First-principles data

| crystal | symmetry | case | functional | remark | result |
|---|---|---|---|---|---|
| wurtzite aluminum nitride | P6<sub>3</sub>mc | Ge atom occupying a N lattice site, lowest-energy configuration for each charge state | HSE | not checked against measurements | relaxation volume (charge 0) 18.5 Å³; slope of the formation energy with tensile biaxial strain in the (001) plane (charge 0) -334 meV/%; slope of the formation energy with tensile strain under uniaxial stress along [100] (charge 0, minimum over orientations) -159 meV/%; slope of the formation energy with tensile strain under uniaxial stress along [100] (charge 0, maximum over orientations) -98 meV/% |
| amorphous SiO2 with 4.1 Si-CH3 per nm² | - | Cl atom (in ClF, which has no bond to the surface; bonded to F) of reacted ClF3 (split into ClF (with no bond to the surface), CH3F (with CH3 from the slab, with no bond to the surface) and F (on Si)), coverage 0.69 per nm² | r²SCAN on r²SCAN+rVV10 geometries | one small patch, and a learned potential made the glass; other products may be lower | Bader charge of Cl (ground state) 0.40 e |